Within mTASK, Ag3BiS2Se2 [P1] is found to have an electronic density of states near the Fermi level (within about 0.4 eV) of 0.487 states/eV per atom.
Within r2SCAN+rVV10, the (0001) surface plane of Co2GaGe2 (cobalt gallium germanide) [P-3m1] (film 14.1 angstroms in thickness) is found to have an electronic density of states near the Fermi level (within about 0.2 eV) of 0.397 states/eV per atom.
Within r2SCAN+SOC, Sc3Pt2Ag3 [P-62m] is found to have an electronic density of states near the Fermi level (within about 0.2 eV) of 0.653 states/eV per atom.
A Ca atom occupying a La lattice site (CaLa) in Sr2LaTaO6 (strontium lanthanum tantalum oxide) [P2_1/c] (on 1 of 4 sublattice sites) was studied in r2SCAN+D3(BJ), where its net spin magnetisation per cell equals 1 μ_B and its largest local spin magnetic moment μ_spin equals 0.152 μ_B.
HfMoZr4N6 (hafnium molybdenum zirconium nitride) [Pm] was studied in hybrid DFT (HSE06), where its electronic density of states near the Fermi level (within about 0.4 eV) equals 0.250 states/eV per atom, its Hill shear modulus equals 159.6 GPa, its Young's modulus E in the Hill approximation equals 402.0 GPa, its highest Gamma-point phonon wavenumber of the calculated cell equals 570.0 cm⁻¹, its polycrystalline Poisson's ratio ν (Hill average) equals 0.260 and its longitudinal sound speed in the polycrystalline material equals 7.515 km/s.
Within DFT-PBEsol, a (11-20)-oriented CNTa2 surface [P-6m2] (film 4.5 angstroms in thickness) is found to have a vacuum work function of 4.21 eV.
Within DFT-PBEsol, a neutral Ti interstitial (Ti_i) in Ti2N (titanium nitride) [P-3m1] (supercell size: 27 atoms) is found to have an electronic density of states near the Fermi level (within about 0.4 eV) of 0.788 states/eV per atom.
A Mn atom occupying a Cr lattice site (MnCr) in Cr-Fe-Ir compound CrFeIr2 [Pmm2] (on 1 of 8 sublattice sites) was studied in DFT (r2SCAN) (remark: doubtful), where its a-axis length equals 2.784 angstrom, its unit-cell parameter b equals 4.270 angstrom, its c equals 4.520 angstrom, its avg. dopant–NN distance (12 neighbors) equals 2.680 angstrom and its atomic volume change ΔΩ/Ω0 equals 7.784 %.
The (10-10) surface plane of Ca-Pd-Bi compound Ca6PdBi2 [P-62m] (film 7.2 angstroms in thickness) was studied in optB88-vdW, where its calculated Eg equals 0.00 eV.
A Mg atom occupying an Ag lattice site (MgAg) in SrScAgTe3 (strontium scandium silver telluride) [P2_1/m] (on 1 of 4 sublattice sites) was studied in DFT-PBEsol, where its calculated widest band gap in the vicinity of the Fermi level equals 0.491 eV and its calculated HOMO-LUMO gap equals 0.000 eV.
A Si atom occupying a B lattice site (SiB) (next to 4 As) in As2B4PSb [R3m] (on 1 of 16 sublattice sites) was studied in DFT (r2SCAN), where its substitutional energy equals 1.88 eV.
ordered YAl0.5Ga0.5O3 [P2_1/c] was studied in MACE-MPA-0+D3(BJ) (machine-learned potential), where its K0 equals 193 GPa.
Within DFT-PBEsol, Pd2AuCuSn4 [P-3m1] (remark: doubtful) is found to have an electronic density of states near the Fermi level (within about 0.2 eV) of 0.377 states/eV per atom.
the Ta-Nb-Mo compound Ta4NbMo2 [Cmmm] was studied in hybrid DFT (HSE06), where its K0 equals 217 GPa.
A (10-10) film of Rb2LiCrI6 (about 14 Å thick (on the ordered crystal's own axes), with Br for the outermost I) was studied in DFT (r2SCAN), where its largest local spin magnetic moment μ_spin equals 3.127 μ_B.
A 2D sheet of MgNi3F8 (magnesium nickel fluoride) [R-3m] (N = 2 layers) was studied in OFR2, where its largest local spin magnetic moment μ_spin equals 1.693 μ_B.
Within LDA (VWN), ScZr3O (scandium zirconium oxide) [Pm-3m] is found to have an electronic density of states near the Fermi level (within about 0.4 eV) of 1.012 states/eV per atom.
Within r2SCAN+rVV10, a P atom occupying a Se lattice site (PSe) in a sheet of ordered MoSSe0.5Te0.5 (on 1 of 6 sublattice sites) (remark: doubtful) is found to have a CBM depth below vacuum of 4.93 eV.
Within DFT-PBEsol, BFe6Si2 [P-62m] is found to have a magnetization M of 1.33 μB/atom.
A neutral Zn vacancy (14-fold site) in TiAu2Zn2 [Cmcm] (30-atom cell, from the pure elements) was studied in MACE-MPA-0 (machine-learned potential) (remark: doubtful: it relaxed to a cell whose proportions differ from the given one's by over 8%), where its formation energy equals 0.79 eV.
Within DFT (r2SCAN), a neutral As vacancy defect (VAs) (site 3 of 3) in As3Ga2In5P4 [Cm] (supercell size: 42 atoms) (remark: doubtful: the moment doesn't fit the electron count, so bands are partly filled on this k-mesh) is found to have a net spin magnetisation per cell of 0.870 μ_B and a largest local spin magnetic moment μ_spin of 0.099 μ_B.
TiVRhGa [F-43m] was studied in PBEsol+DMFT, where its highest long-lived on-site d-electron moment in the paramagnetic (PM) phase equals 2.571 μ_B and its largest instantaneous d-shell magnetic moment equals 2.919 μ_B.
Within rev-vdW-DF2, a neutral Re-on-Ta antisite (site 2 of 2) in Ta3ReSe8 [Imm2] (24-atom cell) (remark: doubtful: the average over energy may be far from the value at the Fermi level itself, and can even change the other way) is found to have an electronic density of states near the Fermi level (within about 0.4 eV) of 0.182 states/eV per atom.
A 2D sheet of S2SnTe2W [Cm] (thickness 1 layer) was studied in HSE12s, where its electronic density of states near the Fermi level (within about 0.2 eV) equals 0.312 states/eV per atom.
Within hybrid DFT (HSE06), Zn substituting for Al in In2Al2As3Sb [Amm2] (12.5% Zn) is found to have a calculated widest band gap in the vicinity of the Fermi level of 0.345 eV and a calculated HOMO-LUMO gap of 0.000 eV.
Within DFT (r2SCAN), a neutral Y vacancy defect (VY) in Y-Co-Cu compound YCo3Cu2 [P6/mmm] (supercell size: 36 atoms) is found to have an electronic density of states near the Fermi level (within about 0.4 eV) of 0.645 states/eV per atom, a spin polarization near the Fermi level of -42.66 %, a net spin magnetisation per cell of 27.36 μ_B and a largest local spin magnetic moment μ_spin of 1.806 μ_B.
Within WC, the (110) surface of Be2SeTe [I-42d] (11.4 Å film) is found to have a CBM depth below vacuum of 1.93 eV.
Within DFT (r2SCAN), the (10-10) surface plane of HfRh3Ge2 (hafnium rhodium germanide) [P6_3/mmc] (film 11.0 angstroms in thickness) is found to have a calculated Eg of 0.00 eV.
Ru3NiCu3 [Fmm2] was studied in DFT (r2SCAN), where its V/N equals 12.4 Å³/atom.
A neutral Sc interstitial in MgSc2HfO6 [R3] (40-atom cell) was studied in OFR2, where its net spin magnetisation per cell equals 0.998 μ_B and its largest local spin magnetic moment μ_spin equals 0.103 μ_B.
Within DFT (LDA), a Sn atom occupying an As lattice site (SnAs) in AsCu3S4 [P-43m] (on 1 of 4 sublattice sites) is found to have an electronic density of states near the Fermi level (within about 0.4 eV) of 0.421 states/eV per atom.
A B atom occupying a C lattice site (BC) in CGe3Sn2 [P3m1] (on 1 of 4 sublattice sites) was studied in DFT (r2SCAN), where its substitutional energy equals -1.31 eV.